DFT results

PBEsol on HSE06 geometries run on rutile titanium(IV) oxide [P4₂/mnm], vacant O site, charge 0, spin 1, about C1 symmetry, nucleus: Ti with 6 O at 1.98 to 2.05 Å, 7.52 Å from the atom with the most spin (remark: hardly checked against measurements for such a metal; the orbital term is left out, and may be large) finished: dipolar hyperfine constant T for ⁴⁷Ti (A∥ = a_iso + 2T) = 3.38 MHz
HSE06 run on monoclinic HfO2 [P21/c], Ti on Hf's site next to interstitial N, charge 0, spin 1/2, about C1 symmetry, nucleus: Ti with 7 O at 1.94 to 2.54 Å and 1 N at 2.04 Å, part of the defect, 2.04 Å from the atom with the most spin (remark: transition-metal guests' couplings missed their lab check; this charge is never the stable one; the orbital term is left out, and may be large) finished: dipolar hyperfine constant T for ⁴⁷Ti (A∥ = a_iso + 2T) = -0.44 MHz
r2SCAN on HSE06 geometries run on baddeleyite (zirconium(IV) oxide), Hf–Ti complex (Hf_Zr–Ti_Zr), charge -1, spin 1/2, about C1 symmetry, nucleus: Ti with 7 O at 2.03 to 2.34 Å, part of the defect and with the most spin (remark: transition-metal guests' couplings missed their lab check; the orbital term is left out, and may be large; in a test radical the isotropic part was over 25% off the all-electron value) finished: dipolar hyperfine constant T for ⁴⁷Ti (A∥ = a_iso + 2T) = 15.4 MHz
r2SCAN on HSE06 geometries run on B1 magnesium monoxide, Ti–vacancy complex (Ti_Mg–Va_Mg), charge -1, spin 1/2, about Cs symmetry, nucleus: Ti with 6 O at 1.95 to 2.17 Å, part of the defect and with the most spin (remark: transition-metal guests' couplings missed their lab check; the orbital term is left out, and may be large; in a test radical the isotropic part was over 25% off the all-electron value) finished: dipolar hyperfine constant T for ⁴⁷Ti (A∥ = a_iso + 2T) = 16.3 MHz
DD-PBE0 on HSE06 geometries run on HfZrO₄ (hafnium zirconate) [Pc], Al–Ti complex (Al_Zr–Ti_Hf), polar orthorhombic phase, Hf and Zr in alternate (001) planes, charge -2, spin 1/2, about C1 symmetry, nucleus: Ti with 6 O at 2.02 to 2.20 Å, part of the defect and with the most spin (remark: transition-metal guests' couplings missed their lab check; the orbital term is left out, and may be large) finished: dipolar hyperfine constant T for ⁴⁷Ti (A∥ = a_iso + 2T) = 17.3 MHz
HSE06 run on tetragonal strontium titanium trioxide, Mo-on-Ti substitution, charge 0, spin 1, about C4h symmetry, nucleus: Ti with 6 O at 1.93 to 2.00 Å, 3.93 Å from the atom with the most spin, mean of 4 alike (remark: hardly checked against measurements for such a metal; some of the distortion may be the host's own; the orbital term is left out, and may be large) finished: dipolar hyperfine constant T for ⁴⁷Ti (A∥ = a_iso + 2T) = 0.25 MHz